We ran r2SCAN+rVV10//rev-vdW-DF2 on N<sub>2</sub>* → 2 N* on the Si-terminated (112) surface of tetragonal MoSi<sub>2</sub> with 9.7 preadsorbed N atoms per nm² (surface cell area 1.24 nm²) (remark: not checked against measurements; the surface itself rearranges; the layer rearranges into a lower form than its reference; the layer has a lower arrangement that the search missed; may include a further rebuilding of the surface) and found that its reaction energy (each species adsorbed separately) is -1.02 eV.

When ZrO(OH) → ZrO + OH (gas phase) is calculated with PBE0-D3(BJ)//ωB97X-D3(BJ) (remark: not checked against measurements; a ground state's spin is unsure), the bond dissociation energy at 0 K is 5.12 eV.

We ran r2SCAN with HSE06 band edges on Nb on C's site in 3C-SiC [F-43m] (in the growth that favours it most, with chemical potentials relative to the elements of -1.08 eV for Nb and -0.33 eV for C) (remark: not converged with the cell's size; not checked against measurements) and found that its formation energy with Fermi level at valence band top (charge +2) is 6.37 eV, its formation energy with Fermi level at valence band top (charge +1) is 7.23 eV, its formation energy with Fermi level at valence band top (charge -1) is 12.10 eV and its formation energy with Fermi level in mid gap is 8.34 eV.

When a free-standing (111) film of 6 cation layers cut from monoclinic (P21/c) ZrO2 (bare) is calculated with one-shot HSE06 on r2SCAN+rVV10 orbitals and geometries (remark: not checked against measurements; the k-mesh can miss a band edge), the electron affinity (from the bulk band edge, mean of both faces) is 2.65 eV.

When an O atom (bonded to 1 In, 1 Ga and 1 Zn at 1.86 to 2.21 Å) in amorphous InGaZnO4 of low density (4.75 g/cm³) (defect-free, quenched sample 6) is calculated with HSE06 on r2SCAN geometries (remark: such values missed their lab check; a learned potential made the glass), the quadrupole coupling C_Q of ¹⁷O is 3.95 MHz.

When the reaction N-H* + HfCl4 → N-HfCl3* + HCl (first ligand exchange) on θ-TaN(0001), with a full layer of NH in the places of the next N (0.89 nm² surface cell) is calculated with rev-vdW-DF2//r2SCAN+rVV10 (remark: not checked against measurements; its electronic state is in doubt), the adsorption energy before reaction (negative if bound) is -1.11 eV, the reaction energy (from the separated reactants to the separated products) is -0.79 eV, the reaction energy (from the separated reactants to the adsorbed products, before desorption) is -1.22 eV and the desorption energy of the gaseous product is 0.43 eV.

When the gas-phase ligand exchange Cu(iPr-amd) + AlCl3 → CuCl + Al(iPr-amd)Cl2 (iPr-amd: N,N'-diisopropylacetamidinate) is calculated with PBE0-D3(BJ)//ωB97X-D3(BJ) (remark: not checked against measurements), the reaction enthalpy at 298 K is -150.3 kJ/mol.

When Si_Cu in Cu(111) (site depth 4.1 Å) is calculated with r2SCAN+rVV10 on rescaled rev-vdW-DF2 geometries (remark: the same calculation in rev-vdW-DF2 missed its lab check on pure metals), the substitution energy (Si taken from solid Si, Cu returned to solid Cu) is -0.32 eV.

When the reaction O-H* + TiCl4 → O-TiCl3* + HCl (first ligand exchange) on hydroxylated anatase-phase TiO<sub>2</sub> (001), terminal OH site density 4.7 per nm² (1.28 nm² surface cell) is calculated with transition-state theory on r2SCAN+rVV10 (remark: this method missed its lab check on barriers; a more strongly bound state lies off this path; other bonds change too; the products lie above the transition state), the log10 of the rate constant of crossing the barrier in s⁻¹ (from the adsorbed state, 100 °C) is 10.8, the log10 of the rate constant of crossing the barrier in s⁻¹ (from the adsorbed state, 200 °C) is 11.2, the log10 of the rate constant of crossing the barrier in s⁻¹ (from the adsorbed state, 300 °C) is 11.5 and the log10 of the rate constant of crossing the barrier in s⁻¹ (from the adsorbed state, 400 °C) is 11.7.

We ran r2SCAN+rVV10 on Ta6 cluster on Ru(0001) (prior to any reaction with the substrate) (remark: this method missed its lab check; a larger cell may hold a lower, longer shape) and found that its energy of the heaped or upright form less the flat-lying form is 1.57 eV.

We ran HSE06 ΔSCF on r2SCAN+rVV10 geometries on a Si atom (in Cl3Si; bonded to 3 Cl, and to O of the surface) of reacted SiHCl3 (split into Cl3Si (on O) and H (on Si)) on dehydrated amorphous SiO<sub>2</sub> with strained, exposed Si sites and 1.4 free OH/nm² (surface coverage 0.69 nm⁻²) (remark: not checked against measurements; one small patch, and a learned potential made the glass; the surface is metastable, as it has a lower form; other products may be lower) and found that its core-level Si 2p3/2 binding-energy shift (relative to Si bonded to H and 3 Cl in gaseous SiHCl3) is -0.20 eV.

We ran r2SCAN+rVV10 on the reaction Al* + 3 F* + 3 Hacac(g) → Al vacancy + Al(acac)3(g) + 3 HF(g) at a top Al atom (originally bonded to 5 F) on α-AlF<sub>3</sub>(11-20) (1.39 nm² surface cell) (remark: this method missed its lab check on which materials etch) and found that its overall reaction energy per atom removed is 3.06 eV.

When the gas-phase reaction Nb(OEt)5 + SiH4 → NbH(OEt)4 + SiH3(OEt) is calculated with transition-state theory on PBE0-D3(BJ) (remark: not checked against measurements; the saddle lies below the separated products; a lower saddle may have been missed), the log10 of the rate per molecule in s⁻¹ under 100 Pa of the co-reactant (200 °C) is -0.8, the log10 of the rate per molecule in s⁻¹ under 100 Pa of the co-reactant (300 °C) is -0.4 and the log10 of the rate per molecule in s⁻¹ under 100 Pa of the co-reactant (400 °C) is -0.1.

We ran rev-vdW-DF2//r2SCAN+rVV10 on the reaction [C4H9O3P]H* + MoCl5 → [C4H9O3P]MoCl4* + HCl at a full inhibitor layer of butylphosphonic acid (bound by BuPO3H2 + H* → PC4H10O3* + H2; 5.1 per nm²) on Si(100)-2×1:H, with a single H on every dimer atom (1.18 nm² supercell) (remark: not checked against measurements; from a constrained structure, not a true saddle; its electronic state is in doubt; the true top may be higher) and found that its transition-state energy (relative to the separated reactants) is 2.18 eV and its activation barrier (from the adsorbed state) is 2.76 eV.

When chromium replacing gallium (CrGa) in monoclinic Ga<sub>2</sub>O<sub>3</sub> (charge 0, spin 3/2, on the Ga site with 6 O at a mean 2.00 Å, about Cs symmetry, nucleus: Ga with 6 O at 1.94 to 2.09 Å, 3.04 Å from the atom with the most spin, mean of 2 alike) is calculated with PBEsol on HSE06 geometries (remark: the isotropic part lacks core polarization), the isotropic ⁶⁹Ga hyperfine coupling a is 38.7 MHz and the axial ⁶⁹Ga hyperfine coupling b (A∥ = a + 2b) is 0.97 MHz.

We ran B2GP-PLYP-D3(BJ)//ωB97X-D3(BJ) on the Br⁻ + IrCl⁺ ion-pair channel of gas-phase IrClBr under electron impact (remark: not checked against measurements) and found that its thermochemical threshold energy at 0 K is 9.28 eV.